DFT results

r²SCAN+U gives Mn₂NbO₆ [P4₂nm] a largest atomic moment of 3.27 μB, a magnetisation of 0.86 T and a lead of parallel spins over the best other order of 10 meV per magnetic atom.
r2SCAN gives FeSbAs [Pmn2₁] a magnetic moment of 0.00 μB per atom.
r2SCAN gives Li₂Zn₃P₂H₂ [P2₁] a calculated band gap of 2.13 eV.
r²SCAN+U predicts that CdMn2UO6 [P-1] has a largest atomic moment of 4.12 μB, a magnetisation of 0.00 T and a lead of parallel spins over the best other order of -3 meV per magnetic atom.
r2SCAN predicts that InSi [P1̄] has a density of 5.11 g/cm³, a cohesive energy of 3.49 eV/atom and a states at Fermi level of 0.23 per eV per atom.
r2SCAN predicts that YZnGaO₄ [P4/nbm] has a formation energy of -2.33 eV per atom.
r2SCAN gives NbN [Fm-3m] a density of 8.27 g/cm³, an energy above competing phases of 231 meV/atom, a cohesive energy of 6.72 eV/atom and a states at Fermi level of 0.43 per eV per atom. Measurements on it find a density of 8.4 g/cm³ (NaCl type) and a cohesive energy of 7.405 eV per atom (NaCl type).
r²SCAN+rVV10 predicts that the (0001) face of Bi₂Po₂Te [R3̄m] has a surface energy of 0.19 J/m².
r2SCAN gives Fe₉Sn [I4/m] a calculated band gap of 0.00 eV.
SCAN predicts that Be₃B₁₄ [R3m] has a formation energy of 0.01 eV per atom.
PBEsol predicts that CsRbTe [P-62m] has a bulk modulus of 14 GPa.
r2SCAN predicts that Mn₂Co₄Ga [Amm2] has a magnetic moment of 1.73 μB per atom.
r2SCAN gives FeIn₄Si₅ [P3m1] a density of 5.20 g/cm³, a cohesive energy of 3.79 eV/atom and a states at Fermi level of 0.22 per eV per atom.
r2SCAN predicts that Sr₂LaSi [P4/nmm] has a density of 3.16 g/cm³, an energy above competing phases of 145 meV/atom, a cohesive energy of 3.32 eV/atom and a states at Fermi level of 0.77 per eV per atom.
r2SCAN predicts that LaCu₂Au₄ [P2₁2₁2₁] has a density of 13.57 g/cm³, an energy above competing phases of 39 meV/atom, a cohesive energy of 4.07 eV/atom and a states at Fermi level of 0.43 per eV per atom.
r2SCAN gives LiTa₃N₄ [Pmma] a shear modulus of 207 GPa and a Young's modulus of 502 GPa.